First-principles data

According to DD-PBE0 on HSE06 geometries, the point defect O(i) in 2H-AlN (charge -1, spin 1/2, about Cs symmetry, nucleus: Al with 5 N at 1.92 to 2.05 Å, 2.05 Å from the atom with the most spin) (remark: this charge is never the stable one; the isotropic part lacks core polarization) has a ²⁷Al isotropic hyperfine coupling constant of -16.8 MHz and a b(²⁷Al) = (A∥ − A_iso)/2 of 5.10 MHz.